DFT results

| Crystal | Symmetry | Theory | Remark | Result |
|---|---|---|---|---|
| Zn₂YbAs₂ | P3̄m1 | DFT-r2SCAN | - | formation energy from the elements -0.80 eV per atom |
| C₂NS₂Cl₃ | P2₁/m | r²SCAN+rVV10 | - | net magnetic moment μ 0.00 μB/atom |
| V4Si2O11 | P1 | PBE+U | - | mass per unit volume 3.99 g/cm³ |
| YbCO | C2/m | DFT-PBEsol | - | Hubbard-I f-to-conduction-band excitation energy 6.9 eV |
| TlSbF₆ | Fm3̄m | DFT-r2SCAN | - | formation energy from the elements -2.44 eV per atom |
| Hg2VF6 | Imma | r²SCAN+U | - | mass per unit volume 3.01 g/cm³; energy above the convex hull of competing phases 38 meV per atom |
| Pt₄GdSi₂ | Cmmm | DFT-PBE | - | site magnetic moment (max.) 6.97 Bohr magnetons; μ_0M_s 0.00 T; absolute value of the spin polarization at E_F 0.0 %; energy gain of the FM state over the most stable alternative spin configuration -1 meV per magnetic atom |
| V₁₆Ta₅Zr₃ | P3m1 | DFT-r2SCAN | - | modulus of rigidity 19 GPa; Young's modulus of elasticity 54 GPa |
| Cu3TiCl6 | P31m | r²SCAN+U+rVV10 | - | mean atomic volume 21.0 Å3/atom |
| C₃N₄ | P1 | r²SCAN+rVV10 | the crystal is unstable | −ΔE_rxn for O₂ uptake 4.71 eV per molecule |
| CrAsS₄ | P2/m | DFT-PBE | - | calculated E_gap 0.00 eV |
| Zr4TiPb3 | Cmcm | DFT-PBE | - | mean atomic volume 23.3 Å3/atom |
| PtNi₃MgGd | R3m | r²SCAN+rVV10 | - | site magnetic moment (max.) 7.08 Bohr magnetons; μ_0M_s 0.83 T; absolute value of the spin polarization at E_F 38 % |
| AlFeKH₆ | F4̄3m | DFT-PBE | - | formation energy from the elements 0.14 eV per atom |
| SiClF3 | P21 | r²SCAN+rVV10 | - | net magnetic moment μ 0.00 μB/atom |
| WCrSc₂O₆ | R32 | DFT-r2SCAN | - | formation energy from the elements -2.83 eV per atom |
| NiVB₂ | Pnma | DFT-r2SCAN | - | mean atomic volume 8.6 Å3/atom |
| AuNiCs₂O₄ | P1̄ | r²SCAN+U | the magnetic order is undecided | net magnetic moment μ 0.12 μB/atom |
| C₂I | Pmma | DFT-r2SCAN | - | mean atomic volume 20.5 Å3/atom |
| Bi5Cu4S10 | C2/m | DFT-r2SCAN | - | formation energy from the elements -0.36 eV per atom |
| Pd₃KBr₇ | R3 | DFT-HSE06 | - | calculated minimum direct band gap 1.09 eV |
| VRbF₃ | Pm3̄m | DFT-r2SCAN | - | net magnetic moment μ 0.00 μB/atom |
| Li2ScPb | Fm-3m | DFT-r2SCAN | - | mass per unit volume 5.96 g/cm³; energy above the convex hull of competing phases 134 meV per atom; cohesive energy E_c 2.78 eV per atom; D(E_F) 0.39 per eV per atom |
| PdMg | P4/mmm | DFT-PBE | - | net magnetic moment μ 0.00 μB/atom |